α-quartz SiO2(0001) with a surface F density of 9.7 nm⁻², etch step (*O)2SiF2 + HF(g) + H2O(g) → (*O)SiF3 + *OH + H2O(g) (HF breaking the Si-O back bond, with H2O as the proton's relay), 1.44 nm² cell by transition-state theory on HSE06-D3(BJ)//r2SCAN+rVV10 with a CCSD(T) cluster correction (remark: r2SCAN+rVV10 missed its lab check on barriers; a barrierless path may exist; the saddle may be that of another motion) -> log10 k (k in s⁻¹, reaction from the adsorbed state, 25 °C) -5.1, log10 k (k in s⁻¹, reaction from the adsorbed state, 250 °C) 1.5, log10 k (k in s⁻¹, reaction from the adsorbed state, 600 °C) 4.9